Calculated properties

α-cristobalite SiO2(101) with 4.9 single silanols per nm², C atom (in C9H17N2O3Zr; bonded to H, O and 2 C; one of 2 alike) of the adsorbed product of the step O-Zr(C5H5)(NMe2)2* + O3 → O-Zr(NMe2)2(C5H5O3)* (earlier: ZrCp(NMe2)3 binds at O-H and loses NMe2 as HNMe2), coverage 0.61 per nm² by r2SCAN+rVV10 (remark: the product may have lower forms) → C-H bond distance 1.09 angstrom, C-O bond distance 1.47 angstrom, smallest bonded C–C distance 1.49 angstrom, maximum bond distance r_max(C–C) 1.57 angstrom, height relative to the topmost heavy atom of the surface before adsorption 1.3 angstrom